DFT results

When In2Mg2Se5 (space group P-3m1) is calculated with r2SCAN+rVV10, the root-mean-square displacement of Mg along one axis at 0 K is 0.064 Å, the root-mean-square displacement of In along one axis at 0 K is 0.043 Å and the root-mean-square displacement of Se along one axis at 0 K is 0.046 Å. We ran r2SCAN + SOC on SnCdCu2SeS3 (space group Cm) (remark: The undoped crystal's own electrons and holes change the coefficient by 10 μV/K or more up to 10¹⁸ per cm³ at 300 K, up to 10¹⁹ at 600 K and up to 10²⁰ at 900 K, and the second set's often at heavier doping and lower temperature too. Those values, of which some even have their sign reversed, hang on the gap, and on giving electrons and holes the same relaxation time. r2SCAN usually makes a gap too narrow. HSE06 gives these bands a gap of 0.97 eV) and found that its undoped electrical conductivity over relaxation time at 300 K is 0.026 ×10¹⁸ per Ω m s, its undoped electrical conductivity over relaxation time at 600 K is 0.52 ×10¹⁸ per Ω m s and its undoped electrical conductivity over relaxation time at 900 K is 1.6 ×10¹⁸ per Ω m s.